Simulation summary

[r2SCAN+rVV10] vertical WS2/ZrSe2 heterostructure of monolayers: binding energy per unit area = 15.8 meV/Å^2, vertical distance between the layers = 3.41 Å, interface dipole = -0.0568 eV
[r2SCAN+rVV10] vertical arsenene/In2Se3-tet heterostructure of monolayers: binding energy per unit area = 11.8 meV/Å^2, vertical distance between the layers = 3.62 Å, interface dipole = -0.00465 eV
[r2SCAN+rVV10] vertical LaOI/PbFI heterostructure of monolayers: binding energy per unit area = 9.51 meV/Å^2, vertical distance between the layers = 3.83 Å, interface dipole = 0.0335 eV
[r2SCAN+rVV10] HfS2 on Cu2WS4: binding energy per unit area = 12.4 meV/Å^2, vertical distance between the layers = 3.25 Å, interface dipole = 0.0455 eV